Computed values

When rock-salt hafnium nitride ((001) plane strained biaxially by +1.5%) is calculated with PBE, the lowest optical phonon at the zone centre (negative if imaginary) is 436.9 cm⁻¹. When the Mo-Ag compound MoAg in R$\bar{3}$m, rhombohedral is calculated with MACE-MPA-0 (machine-learned potential), the lowest optical phonon at the zone centre (negative if imaginary) is 72.32 cm⁻¹. We ran MACE-MPA-0 (machine-learned potential) on Nb5P6 in P63/mcm and found that its lowest optical phonon at the zone centre (negative if imaginary) is 40.99 cm⁻¹. We ran PET-OMAD-S (machine-learned potential) on gold tin germanide (Au$_6$SnGe) in Pmm2, orthorhombic and found that its lowest optical phonon at the zone centre (negative if imaginary) is 39.93 cm⁻¹. We ran optB88-vdW on PtGe$_3$S$_2$Se$_2$ in Imm2, orthorhombic and found that its lowest optical phonon at the zone centre (negative if imaginary) is -115.4 cm⁻¹. We ran PBEsol on scandium indium nitride (ScInN$_2$) in C2/m, monoclinic and found that its lowest optical phonon at the zone centre (negative if imaginary) is 124.6 cm⁻¹. When InGaPBi in P3m1, trigonal is calculated with MACE-MPA-0 (machine-learned potential), the lowest optical phonon at the zone centre (negative if imaginary) is 45.93 cm⁻¹. We ran MACE-MPA-0 (machine-learned potential) on CeYNi6B4 in P6/mmm and found that its lowest optical phonon at the zone centre (negative if imaginary) is -48.69 cm⁻¹. We ran LDA on RbLaO2 in R-3m and found that its lowest optical phonon at the zone centre (negative if imaginary) is 65.76 cm⁻¹, its mean electronic relative permittivity is 3.875, its long-wavelength refractive index (mean over directions) is 1.968 and its birefringence (extraordinary less ordinary index) is -0.163. When barium hexaboride in Pm$\bar{3}$m, cubic ((110) plane strained biaxially by -1.2%) is calculated with PET-OMAD-S+D3(BJ) (machine-learned potential), the lowest optical phonon at the zone centre (negative if imaginary) is 237.1 cm⁻¹. We ran PW91 on β-molybdenum digermanide ((001) plane strained biaxially by +1%) and found that its lowest optical phonon at the zone centre (negative if imaginary) is 171.1 cm⁻¹. We ran SevenNet-l3i5 (machine-learned potential) on nickel tin antimonide (Ni$_9$Sn$_2$Sb) in I4/mmm, tetragonal and found that its lowest optical phonon at the zone centre (negative if imaginary) is 74.71 cm⁻¹. We ran MACE-MPA-0 (machine-learned potential) on platinum nickel silicide (PtNiSi) in I$\bar{4}$m2, tetragonal and found that its lowest optical phonon at the zone centre (negative if imaginary) is 179.8 cm⁻¹. When NiAg2 in I4/mmm is calculated with PBEsol, the lowest optical phonon at the zone centre (negative if imaginary) is 109.9 cm⁻¹. We ran PBE on Ti$_3$SiGe$_4$ in P$\bar{4}$3m, cubic and found that its lowest optical phonon at the zone centre (negative if imaginary) is -45.39 cm⁻¹. When CoAl2O4 in Fd-3m (+1.2% biaxial strain in the (001) plane) is calculated with PET-OMat-S (machine-learned potential), the lowest optical phonon at the zone centre (negative if imaginary) is 176.6 cm⁻¹. When tin silicide (SnSi$_2$) in Imm2, orthorhombic (at the lattice parameters of GeSi$_2$) is calculated with PBEsol, the lowest optical phonon at the zone centre (negative if imaginary) is 28.88 cm⁻¹. We ran PET-MAD-S 1.6+D3(BJ) (machine-learned potential) on Ga$_4$Te$_2$SeS in P3m1, trigonal ((0001) plane strained biaxially by -2.4%) and found that its lowest optical phonon at the zone centre (negative if imaginary) is 20.07 cm⁻¹. When CdI2-type nickel ditelluride (+2% biaxial strain parallel to (0001), zero out-of-plane strain) is calculated with PBE+D3(BJ), the lowest optical phonon at the zone centre (negative if imaginary) is 72.37 cm⁻¹. We ran PET-OMat-S (machine-learned potential) on titanium manganese aluminum arsenide (TiMn$_6$Al$_3$As$_3$) in P$\bar{6}$m2, hexagonal and found that its lowest optical phonon at the zone centre (negative if imaginary) is 102.6 cm⁻¹. We ran r2SCAN on an ultrathin sheet of titanium ditelluride and found that its lowest optical phonon at the zone centre (negative if imaginary) is 97.95 cm⁻¹. When the Mn-Fe compound Mn$_2$Fe$_3$ in Fmmm, orthorhombic is calculated with MEAM (force field), the lowest optical phonon at the zone centre (negative if imaginary) is 67.75 cm⁻¹. When Ba$_2$ScSbO$_6$ in P4/mmm, tetragonal is calculated with PBEsol, the lowest optical phonon at the zone centre (negative if imaginary) is 92.71 cm⁻¹. When Si$_2$CGe in Pmm2, orthorhombic is calculated with PBEsol, the lowest optical phonon at the zone centre (negative if imaginary) is 150.2 cm⁻¹.